First-principles data

Ta3V8Au (space group No. 156) by r²SCAN+rVV10 -> E_f -0.05 eV/atom
ordered Cd0.75Hg0.25Se (space group No. 31) by PBEsol -> E_f -0.47 eV/atom
MnFeSn4 (space group No. 97) by TM (remark: doubtful: it includes the strain energy of another functional's geometry) -> E_f -0.18 eV/atom
Nb2S3 (space group No. 12) by r2SCAN (remark: doubtful: it includes the strain energy of another functional's geometry) -> E_f -1.26 eV/atom
ordered Ga0.125Al0.875Sb (space group No. 25) by SevenNet-l3i5 (machine-learned potential) -> E_f -0.17 eV/atom
Cs2MgBr2Cl2 (space group No. 139) by MS1 -> E_f -1.99 eV/atom
CdPSe2S (space group No. 12), nanosheet, 1L by r²SCAN+D3(BJ) -> E_f -0.42 eV/atom
ordered Mg0.625Zn0.375O (space group No. 6) by SevenNet-0 (machine-learned potential) -> E_f -2.21 eV/atom
CsAlTe2 (space group No. 140) by HSE06 -> E_f -0.94 eV/atom
Ti5Ga11 (space group No. 99) by r2SCAN -> E_f -0.43 eV/atom
Cu4Si2Te5Se (space group No. 1) by HSE06 -> E_f -0.22 eV/atom
Au2GeBi2 (space group P-1) by vdW-DF3-opt1 (remark: doubtful: it includes the strain energy of another functional's geometry) -> E_f 0.03 eV/atom
TiMnFeAl (space group No. 216) by PBEsol -> E_f -0.39 eV/atom
Mg2Al2S3Te2 (space group No. 164) by SCAN+rVV10 -> E_f -1.17 eV/atom
Sb2AsTeS (space group No. 12) by rev-vdW-DF2 -> E_f -0.15 eV/atom
ordered In0.75Al0.25As (space group No. 156) by r2SCAN -> E_f -0.42 eV/atom